Q: What does r2SCAN+rVV10 give for the reaction O-H* + InMe3 → O-InMe2* + CH4 (first ligand exchange) on amorphous Al2O3 with an areal OH density of 7.2 groups/nm² (1.11 nm² cell) (remark: one patch of a glass that a learned potential made)?
A: The length of the new In-O bond in the product is 2.23 Å.